Calculated properties

orthorhombic Hf2ZrSnN in Cmcm, orthorhombic by r²SCAN => theoretical density 10.85 g/cm3, E_hull (compound itself excluded from the hull) 49 meV/atom, crystal binding energy relative to isolated atoms 6.34 eV/atom, N(EF) 0.46 per eV per atom
cubic PdSi26C27 in F-43m, cubic by r²SCANh => theoretical density 3.44 g/cm3, E_hull (compound itself excluded from the hull) 109 meV/atom
cubic SrSiF6 in Fm-3m, cubic by r²SCAN+rVV10 => theoretical density 2.79 g/cm3, E_hull (compound itself excluded from the hull) 78 meV/atom, crystal binding energy relative to isolated atoms 5.26 eV/atom
tetragonal NaAuGa3 in I4mm, tetragonal by r²SCAN+rVV10 => theoretical density 7.35 g/cm3, crystal binding energy relative to isolated atoms 3.04 eV/atom, N(EF) 0.36 per eV per atom
monoclinic RbCu2Sb2 in C2/m, monoclinic by r²SCAN+rVV10 => theoretical density 5.96 g/cm3, crystal binding energy relative to isolated atoms 3.15 eV/atom, N(EF) 0.27 per eV per atom
rhombohedral ordered In0.5Ga0.5O in R32, rhombohedral by r²SCAN => theoretical density 6.07 g/cm3, E_hull (compound itself excluded from the hull) 167 meV/atom, crystal binding energy relative to isolated atoms 4.25 eV/atom
hexagonal CsK4CuAs2 in P63/mmc, hexagonal by r²SCAN+rVV10 => theoretical density 3.08 g/cm3, E_hull (compound itself excluded from the hull) 5 meV/atom, crystal binding energy relative to isolated atoms 2.30 eV/atom
orthorhombic Li6Pt2N3 in Amm2, orthorhombic by r²SCAN => theoretical density 5.77 g/cm3, E_hull (compound itself excluded from the hull) 45 meV/atom, crystal binding energy relative to isolated atoms 3.65 eV/atom, N(EF) 0.15 per eV per atom
tetragonal Pr4Te3I in I4/mmm, tetragonal by r²SCAN => theoretical density 6.75 g/cm3, E_hull (compound itself excluded from the hull) 78 meV/atom, N(EF) 0.64 per eV per atom
Tl2Ba2Ca3Cu4O12 (Tl-2234) by r²SCAN+rVV10 => theoretical density 6.69 g/cm3, E_hull (compound itself excluded from the hull) 2 meV/atom, crystal binding energy relative to isolated atoms 4.76 eV/atom, N(EF) 0.10 per eV per atom
WO(SO4)2 in P21/c by r²SCAN => theoretical density 3.73 g/cm3, E_hull (compound itself excluded from the hull) -47 meV/atom, crystal binding energy relative to isolated atoms 4.85 eV/atom
tetragonal AgGaTe2 in P-4m2, tetragonal by r²SCAN+rVV10 => theoretical density 5.95 g/cm3, E_hull (compound itself excluded from the hull) 32 meV/atom, crystal binding energy relative to isolated atoms 3.07 eV/atom [measured: AgGaTe2 (I-42d): cohesive energy = 2.81 eV per atom (heat of atomization); AgGaTe2 (chalcopyrite, I-42d): density = 6.05 g/cm³ (X-ray)]
triclinic PrTi6As7O24 in P1, triclinic by r²SCAN => theoretical density 4.58 g/cm3, E_hull (compound itself excluded from the hull) 85 meV/atom
orthorhombic Lu2ReC2 in Pnma, orthorhombic by r²SCAN => theoretical density 12.11 g/cm3, E_hull (compound itself excluded from the hull) -43 meV/atom, crystal binding energy relative to isolated atoms 6.87 eV/atom, N(EF) 0.32 per eV per atom
β′-AgZn by r²SCAN => theoretical density 9.29 g/cm3, E_hull (compound itself excluded from the hull) 17 meV/atom, crystal binding energy relative to isolated atoms 2.20 eV/atom, N(EF) 0.23 per eV per atom
calcite-type InBO3 in R-3c by r²SCAN+rVV10 => theoretical density 5.54 g/cm3, crystal binding energy relative to isolated atoms 5.84 eV/atom
triclinic Ca16N8TeF7 in P-1, triclinic by HSE06 => theoretical density 3.09 g/cm3, E_hull (compound itself excluded from the hull) 101 meV/atom
cubic LiEu4B3N6 in Im-3m, cubic by r²SCAN => theoretical density 6.18 g/cm3, E_hull (compound itself excluded from the hull) -32 meV/atom, crystal binding energy relative to isolated atoms 5.39 eV/atom, N(EF) 0.10 per eV per atom [measured: density = 5.93 g/cm³ (cubic, X-ray density)]
rhombohedral La2Mn6CrRh7O24 in R-3, rhombohedral by HSE06 => theoretical density 7.01 g/cm3, E_hull (compound itself excluded from the hull) -1 meV/atom
tetragonal Fe2Pt in I41/amd, tetragonal by r²SCAN => theoretical density 12.69 g/cm3, E_hull (compound itself excluded from the hull) 34 meV/atom, crystal binding energy relative to isolated atoms 5.22 eV/atom, N(EF) 0.64 per eV per atom
monoclinic KLuW2O8 by r²SCAN => theoretical density 7.64 g/cm3, E_hull (compound itself excluded from the hull) -43 meV/atom, crystal binding energy relative to isolated atoms 6.41 eV/atom
D019 Fe3Ga by r²SCAN => theoretical density 8.07 g/cm3, E_hull (compound itself excluded from the hull) 38 meV/atom, crystal binding energy relative to isolated atoms 4.30 eV/atom, N(EF) 0.49 per eV per atom
tetragonal LiTlSe in P4/nmm, tetragonal by r²SCAN => theoretical density 6.58 g/cm3, E_hull (compound itself excluded from the hull) 31 meV/atom
monoclinic FeTi2O5 in C2/c, monoclinic by r²SCAN+U => theoretical density 4.45 g/cm3, E_hull (compound itself excluded from the hull) 18 meV/atom